Simulation summary

Calculations on D0c AlPt$_{3}$ (structure optimized with r2SCAN) with LAK + Boltzmann transport with a constant mean free path (remark: the same calculation in r2SCAN missed its lab check; the lattice has imaginary phonons at 295 K in one or more functionals; the mean Hall coefficient's sign depends on the scattering that is assumed) yield an ordinary weak-field Hall coefficient at 295 K (negative if electron-like) (field along a) of -0.481 ×10⁻¹⁰ m³/C, an ordinary weak-field Hall coefficient at 295 K (negative if electron-like) (field along c) of 0.711 ×10⁻¹⁰ m³/C and an ordinary weak-field Hall coefficient at 295 K (negative if electron-like) (averaged over directions) of -0.083 ×10⁻¹⁰ m³/C.